According to r2SCAN-D4/SMD//B3LYP-D4, aqueous Ge-S scission with HCl as the etching species (GeH2(OH)-SGeH3 cluster for GeS2) (3 further explicit waters, etchant at 1 mol/L, its parts already together, direct path with no adduct) (remark: this method missed its lab check; the change with temperature is unreliable) has a log10 of the Eyring rate constant per bond (s⁻¹) at 80 °C and 1 M preassociated etchant of 3.3.